Calculated properties

## Nb<sub>3</sub>HfS<sub>8</sub>, isolated sheet
DFT-PBE results
remark: doubtful: the cell and its end members may not have kept one structure
mixing energy relative to isostructural HfS<sub>2</sub> and NbS<sub>2</sub> sheets: 34.15 meV atom⁻¹